According to DFT (r2SCAN), Nb$_{5}$Se$_{4}$ in I4/m has a shear modulus of 54 GPa and a Young modulus of 141 GPa.